Computed values

| Formula | Symmetry | Theory | Result |
|---|---|---|---|
| ScGaAl2N4 | Cmmm | WC | calculated smallest direct gap 2.203 eV |
| Ta4W2Ti3 | P-3m1 | EAM (force field) | volume 17.5 Å³ per atom |